r²SCAN gives an interstitial Mo atom in hafnium oxide (HfO2) (Pca2_1) (remark: the spin is unsure; a lower state may be missing) a number of unpaired electrons per defect of charge +6 of 0.0, a number of unpaired electrons per defect of charge +5 of 1, a number of unpaired electrons per defect of charge +4 of 2, a number of unpaired electrons per defect of charge +3 of 3, a number of unpaired electrons per defect of charge +2 of 0.0 and a number of unpaired electrons per defect of charge +1 of 1.
LAK on r2SCAN geometries predicts that an In atom (bonded to 5 O; 3.61 Å from the defect) at interstitial H (charge +1; as a hydroxyl; nearest metals Ga at 2.5 Å, Zn at 2.5 Å, Zn at 2.9 Å, In at 3.1 Å and In at 3.4 Å) in low-density amorphous InGaZnO4 (5.24 g/cm³) (remark: such values missed their lab check, which had only other elements; a learned potential made the glass) has a ¹¹⁵In quadrupole coupling C_Q (eQV_zz/h) of -217 MHz.